Computed values

Crystal & Symmetry & Functional & Compression modulus [GPa] \\
\hline
Hg3S2Se & Cc, no. 9 & DFT-PBEsol & 57 \\
Sn7Si5 & Cm, no. 8 & DFT-PBEsol & 48 \\
ordered Sn0.5Si0.25Ge0.25SSe & P1, no. 1 & MACE-MPA-0+D3(BJ) (machine-learned potential) & 39 \\
TiNb2Ru3 & P4/mmm, no. 123 & PET-MAD-S 1.6 (machine-learned potential) & 179 \\